Computed values

Calculations on Cu_In⁰ in Cu1 In1 S2 (#160) (supercell size: 28 atoms) with GGA-PBEsol yield a calculated gap between filled and empty levels of 0.000 eV. Calculations on V_Cl⁰ (4-fold site) in Cl6 K1 Na2 Sb1 (#146) (supercell size: 30 atoms) with DSH yield a calculated gap between filled and empty levels of 3.474 eV, a net spin moment of the cell of 1 μB and a largest spin moment on one atom of 0.399 μB. With GGA-PBEsol, we obtain for Sb_Ga⁰ (site 5 of 5) in Al3 As2 Ga5 Sb6 (#6) (supercell size: 32 atoms) a calculated gap between filled and empty levels of 0.000 eV. With r²SCAN+D3(BJ), we obtain for V_Ga⁰ (site 3 of 3) in Al2 As3 Ga3 N2 (#8) (supercell size: 40 atoms) a calculated gap between filled and empty levels of 0.000 eV. With HSE06 hybrid DFT, we obtain for Bi_Pb (site 1 of 2) in Mg2 Pb3 S5 (#12) (1 out of 12) a calculated gap between filled and empty levels of 0.000 eV. Calculations on Ag2 Cd1 S2 Se2 Sn1 (#5) with WC yield a calculated gap between filled and empty levels of 0.000 eV. With rVV10, we obtain for Se_Te⁰ (site 4 of 4) in In8 S1 Se3 Te4 (#156) (supercell size: 48 atoms) a calculated gap between filled and empty levels of 0.026 eV. Calculations on V_K⁰ in Ir1 K1 S2 (#166) (supercell size: 28 atoms) with HSE06 hybrid DFT (remark: doubtful: a missing or small moment may come from starting with too little spin, or none) yield a calculated gap between filled and empty levels of 0.000 eV. Calculations on Te_Br in Br2 Ca1 Cl1 Na1 (#63) (1 out of 12) with SCAN0 yield a calculated gap between filled and empty levels of 3.055 eV, a net spin moment of the cell of 1 μB and a largest spin moment on one atom of 0.594 μB. Calculations on InAl5As4Sb2 (P3m1) with r2SCAN meta-GGA yield a calculated gap between filled and empty levels of 0.057 eV. With AM05, we obtain for Cr_Mg in Mg1 Mo1 N2 (#194) (1 out of 8) a calculated gap between filled and empty levels of 0.000 eV. Calculations on NiSb7Te6 (Cm) (far pair) with HSE06 hybrid DFT yield a calculated gap between filled and empty levels of 0.000 eV. Calculations on P_Te (next to 6 Ge) in Ge3 S1 Sn1 Te3 (#6) (1 out of 12) with HSE06 hybrid DFT yield a calculated gap between filled and empty levels of 0.000 eV. Calculations on Cs2 H6 Mn1 Na1 (#164) with HISS yield a calculated gap between filled and empty levels of 3.549 eV and a largest spin moment on one atom of 1.769 μB. Calculations on Cd1 Hg5 S1 Te5 (#8) with HSE06 hybrid DFT yield a calculated gap between filled and empty levels of 0.000 eV. Calculations on Sb_Ag in chalcopyrite AgGaSe₂ (1 out of 8) with DD-r²SCANH yield a calculated gap between filled and empty levels of 0.646 eV. Calculations on Ge substituting for Bi in SrZnBiF (P4/nmm) (1 in 8) with r²SCAN+rVV10+SOC yield a calculated gap between filled and empty levels of 0.000 eV. Calculations on Ru substituting for Li in LiLa2FeO6 (R-3) (1 in 4) with HSE03 (remark: not the ground state) yield a calculated gap between filled and empty levels of 1.878 eV, a net spin moment of the cell of 17 μB and a largest spin moment on one atom of 3.346 μB. Calculations on Ge5Si9C2 (Cm) with SCAN+rVV10 yield a calculated gap between filled and empty levels of 0.000 eV. With GGA-PBEsol, we obtain for Pb_Ta in As1 Ta1 (#109) (1 out of 18) a calculated gap between filled and empty levels of 0.000 eV. With rev-vdW-DF2, we obtain for Pd_P in Ag3 P1 Se4 (#31) (1 out of 4) a calculated gap between filled and empty levels of 0.000 eV. With r²SCAN+rVV10, we obtain for InGa5N3As3 (P3m1) a calculated gap between filled and empty levels of 0.000 eV. Calculations on Au_Hg (next to 2 Se and 2 Te) in Hg3 Se1 Te2 (#44) (1 out of 15) with MS-PBEl yield a calculated gap between filled and empty levels of 0.000 eV. With HSE06 hybrid DFT, we obtain for P_O (3-fold site) in As1 Bi1 Mg2 O6 (#63) (with 4.17% phosphorus) a calculated gap between filled and empty levels of 1.957 eV, a net spin moment of the cell of 1 μB and a largest spin moment on one atom of 0.338 μB. With HSE06 hybrid DFT, we obtain for Bi1 In2 Sb1 (#122) a calculated gap between filled and empty levels of 0.069 eV. With HSE06 hybrid DFT, we obtain for K18Ba18Sb17Te (R3m) a calculated gap between filled and empty levels of 0.000 eV. Calculations on Ni substituting for Si (site 1 of 3) in open-framework Si (Si24) (Cmcm) (1 in 36) with SOGGA yield a calculated gap between filled and empty levels of 0.000 eV. Calculations on Si_P (site 4 of 4) in As3 In7 P4 (#1) (1 out of 8) with PBEsol+D3 yield a calculated gap between filled and empty levels of 0.000 eV. Calculations on O substituting for F (next to 8 F, 1 La, 1 Na and 2 Sr) in NaSrLaF6 (P3) (5.56% O) with GW (G0W0@HSE06) yield a calculated gap between filled and empty levels of 6.258 eV. With HSE06 hybrid DFT, we obtain for In2 N1 P1 (#156) a calculated gap between filled and empty levels of 0.033 eV. With mBEEF, we obtain for Cr_Ca in alpha-CaF₂ (1 out of 8) a calculated gap between filled and empty levels of 1.700 eV. Calculations on W_As (6-fold site) in monoclinic As₂Te₃ (1 out of 12) with r2SCAN meta-GGA yield a calculated gap between filled and empty levels of 0.129 eV.